| Crystal | Case | Method | Remark | Hirshfeld atomic spin moment, Hf [Bohr magnetons] | net spin moment [Bohr magnetons] |
|---|---|---|---|---|---|
| Hf single atom on free-standing graphene with a V_C defect whose 3 nearest-neighbour atoms are substituted by N | at the site where it adsorbs | r2SCAN+rVV10 | the spin state depends on the k-mesh | 1.22 | 2.96 |